Formula  Symmetry  Case  Functional  Remark  Result
WAs  Cmcm  (001) plane strained biaxially by +3%  DFT-PBEsol  -  DOS near E_F (about ±0.4 eV) 0.604 states/eV per atom; strain energy 19.96 meV atom⁻¹; mean in-plane stress σ_∥ (positive = tensile) 3.740 GPa
Ga6AsBi5  R3  -  DFT-PBEsol  -  DOS near E_F (about ±0.4 eV) 0.108 states/eV per atom
Nb2VCr2N5  P-1  C2/m-type ordering  DFT-HSE06  -  DOS near E_F (about ±0.4 eV) 0.186 states/eV per atom; spin polarisation near the Fermi level 41.00 %; maximum spin magnetic moment on a single atom 2.555 Bohr magnetons
Al2FeSc  Cmcm  spin polarization neglected  optPBE-vdW  -  DOS near E_F (about ±0.4 eV) 0.920 states/eV per atom; total energy with respect to the ferromagnetically initialised solution 0.00 meV per Fe atom
PbPtSr  P213  -  rSCAN  -  DOS near E_F (about ±0.4 eV) 0.489 states/eV per atom
FeSi5  I4/mcm  (001) plane strained biaxially by -3%  DFT-r2SCAN  -  DOS near E_F (about ±0.4 eV) 0.461 states/eV per atom; strain energy 25.62 meV atom⁻¹; mean in-plane stress σ_∥ (positive = tensile) -11.06 GPa
Ni2CaSb2O4Se2  I4/mmm  -2.4% [110] uniaxial strain  rev-vdW-DF2  -  DOS near E_F (about ±0.4 eV) 0.525 states/eV per atom; strain energy 5.004 meV atom⁻¹; applied uniaxial stress (σ > 0 for tension) -3.833 GPa
NbCrN2  Cm  -  DFT-r2SCAN  -  DOS near E_F (about ±0.4 eV) 0.125 states/eV per atom; maximum spin magnetic moment on a single atom 2.656 Bohr magnetons
PbSnC2  P3m1  -  DFT-r2SCAN  -  DOS near E_F (about ±0.4 eV) 0.148 states/eV per atom
PtRu3Nb4Si8  I-42m  lattice fixed to that of Nb4Ni3PtSi8  DFT-r2SCAN  -  DOS near E_F (about ±0.4 eV) 0.651 states/eV per atom
CoRuNi2  Pmm2  Pmm2 order  DFT-PBEsol  -  DOS near E_F (about ±0.4 eV) 1.414 states/eV per atom; spin polarisation near the Fermi level -22.33 %; maximum spin magnetic moment on a single atom 1.501 Bohr magnetons
CrSn2Te2F2  P-4m2  (001) plane strained biaxially by +1.5%  DFT-r2SCAN  not the ground state  DOS near E_F (about ±0.4 eV) 0.477 states/eV per atom; maximum spin magnetic moment on a single atom 3.821 Bohr magnetons; strain energy 2.263 meV atom⁻¹; mean in-plane stress σ_∥ (positive = tensile) 0.983 GPa